Calculated properties

Q: What does r²SCAN+rVV10 give for KNiNpSe₃ [P2₁/m, #11]?
A: The Ni-projected spin moment magnitude from a calculation with spin-orbit coupling is 1.10 μ_B, the Np-projected spin moment magnitude from a calculation with spin-orbit coupling is 3.23 μ_B and the Se-projected spin moment magnitude from a calculation with spin-orbit coupling is 0.11 μ_B.

Q: What does r²SCAN+rVV10 give for Ca₄Y₃ScTe₈ [R-3m, #166]?
A: The Sc-projected spin moment magnitude from a calculation with spin-orbit coupling is 0.26 μ_B and the net spin moment μ_S from a spin-orbit calculation is 0.49 μB per formula unit.

Task: estimate the r²SCAN result for MnFeIrAl [F-43m, #216].
Answer: Mn-projected spin moment magnitude from a calculation with spin-orbit coupling 3.43 μ_B and Fe-projected spin moment magnitude from a calculation with spin-orbit coupling 2.20 μ_B

Task: estimate the r²SCAN result for FeRu₃Ir₄ [C2/m, #12].
Answer: Fe-projected spin moment magnitude from a calculation with spin-orbit coupling 3.13 μ_B

Task: estimate the r²SCAN result for CeMgTl [P-62m].
Answer: Ce-projected spin moment magnitude from a calculation with spin-orbit coupling 1.08 μ_B

Q: What does r²SCAN give for Yb₂AmTaO₆ [P2₁/c, #14]?
A: The Yb-projected spin moment magnitude from a calculation with spin-orbit coupling is 0.21 μ_B, the Am-projected spin moment magnitude from a calculation with spin-orbit coupling is 5.53 μ_B and the net spin moment μ_S from a spin-orbit calculation is 6.02 μB per formula unit.

Q: What does r²SCAN give for TiSn2V2S6 [C2/m]?
A: The V-projected spin moment magnitude from a calculation with spin-orbit coupling is 1.75 μ_B.

Q: What does r²SCAN give for Tl₃RuBr₂F₆ [C2/m, #12]?
A: The Ru-projected spin moment magnitude from a calculation with spin-orbit coupling is 1.56 μ_B.

Task: estimate the r²SCAN+rVV10 result for CeSbS [P4/nmm, #129].
Answer: Ce-projected spin moment magnitude from a calculation with spin-orbit coupling 0.96 μ_B

Q: What does r²SCAN give for K₂MgPuS₄ [P2/m, #10]?
A: The Pu-projected spin moment magnitude from a calculation with spin-orbit coupling is 3.80 μ_B and the net spin moment μ_S from a spin-orbit calculation is 3.85 μB per formula unit.

Q: What does r²SCAN give for EuPd₂Sb₂ [P4/nmm, #129]?
A: The Eu-projected spin moment magnitude from a calculation with spin-orbit coupling is 6.81 μ_B.

Q: What does r²SCAN give for NaCuPtO₄ [Imma, #74]?
A: The Cu-projected spin moment magnitude from a calculation with spin-orbit coupling is 0.97 μ_B.

Q: What does r²SCAN give for SrFePu₂N₄ [Cmcm, #63]?
A: The Fe-projected spin moment magnitude from a calculation with spin-orbit coupling is 2.91 μ_B and the Pu-projected spin moment magnitude from a calculation with spin-orbit coupling is 3.44 μ_B.

Task: estimate the r²SCAN+U result for MnScWO₆ [P4₂nm, #102].
Answer: Mn-projected spin moment magnitude from a calculation with spin-orbit coupling 3.37 μ_B

Q: What does r²SCAN give for TaNb₂Co₉ [R-3m, #166]?
A: The Ta-projected spin moment magnitude from a calculation with spin-orbit coupling is 0.28 μ_B, the Nb-projected spin moment magnitude from a calculation with spin-orbit coupling is 0.34 μ_B and the net spin moment μ_S from a spin-orbit calculation is 5.61 μB per formula unit.

Task: estimate the r²SCAN+U result for LaCrSbO₆ [Cc, #9].
Answer: Cr-projected spin moment magnitude from a calculation with spin-orbit coupling 1.68 μ_B

Task: estimate the r²SCAN result for RaRhF₆ [R-3m, #166].
Answer: Rh-projected spin moment magnitude from a calculation with spin-orbit coupling 0.57 μ_B and net spin moment μ_S from a spin-orbit calculation 0.99 μB per formula unit

Task: estimate the r²SCAN+rVV10 result for Cs₂PuBr₄ [I4/mmm, #139].
Answer: Pu-projected spin moment magnitude from a calculation with spin-orbit coupling 5.24 μ_B and net spin moment μ_S from a spin-orbit calculation 5.88 μB per formula unit

Q: What does r²SCAN give for NbFeNiIr [Pmmm, #47]?
A: The Nb-projected spin moment magnitude from a calculation with spin-orbit coupling is 0.44 μ_B, the Fe-projected spin moment magnitude from a calculation with spin-orbit coupling is 2.46 μ_B and the net spin moment μ_S from a spin-orbit calculation is 1.85 μB per formula unit.

Task: estimate the r²SCAN result for Mn2BiTe [P-6m2].
Answer: Mn-projected spin moment magnitude from a calculation with spin-orbit coupling 4.28 μ_B and Bi-projected spin moment magnitude from a calculation with spin-orbit coupling 0.17 μ_B

Q: What does r²SCAN give for Rb3CaNp2O9 [P-3m1]?
A: The Np-projected spin moment magnitude from a calculation with spin-orbit coupling is 0.47 μ_B.

Task: estimate the r²SCAN result for NaLi₃Np₂Se₆ [C2/m, #12].
Answer: Np-projected spin moment magnitude from a calculation with spin-orbit coupling 2.82 μ_B

Task: estimate the r²SCAN+U result for BaNpO₃ [Pnma, #62].
Answer: Np-projected spin moment magnitude from a calculation with spin-orbit coupling 2.47 μ_B

Task: estimate the r²SCAN+U result for PbFeNpO₆ [P-31c, #163].
Answer: Fe-projected spin moment magnitude from a calculation with spin-orbit coupling 3.96 μ_B

Task: estimate the r²SCAN result for MnRh₃Pt [P2₁/m, #11].
Answer: Mn-projected spin moment magnitude from a calculation with spin-orbit coupling 3.76 μ_B

Task: estimate the r²SCAN result for Sr₈ZnSn₂ [C2/m, #12].
Answer: Zn-projected spin moment magnitude from a calculation with spin-orbit coupling 0.19 μ_B and net spin moment μ_S from a spin-orbit calculation 1.53 μB per formula unit

Task: estimate the r²SCAN+rVV10 result for Li₃GdAt₆ [C2, #5].
Answer: Gd-projected spin moment magnitude from a calculation with spin-orbit coupling 6.99 μ_B and net spin moment μ_S from a spin-orbit calculation 6.99 μB per formula unit

Task: estimate the r²SCAN result for K₃Ba₂AmO₆ [C2/m, #12].
Answer: Am-projected spin moment magnitude from a calculation with spin-orbit coupling 3.86 μ_B and net spin moment μ_S from a spin-orbit calculation 3.86 μB per formula unit

Task: estimate the r²SCAN+U result for perovskite sodium uranate(V).
Answer: U-projected spin moment magnitude from a calculation with spin-orbit coupling 0.86 μ_B

Q: What does r²SCAN give for TaNbSn₄ [I4/mcm, #140]?
A: The Ta-projected spin moment magnitude from a calculation with spin-orbit coupling is 0.27 μ_B and the net spin moment μ_S from a spin-orbit calculation is 0.28 μB per formula unit.

Q: What does r²SCAN+rVV10 give for neptunium monotelluride [Fm-3m, #225]?
A: The Np-projected spin moment magnitude from a calculation with spin-orbit coupling is 3.79 μ_B.

Task: estimate the r²SCAN+U+rVV10 result for cobalt(II) hexafluoroantimonate [P-1, #2].
Answer: Co-projected spin moment magnitude from a calculation with spin-orbit coupling 2.66 μ_B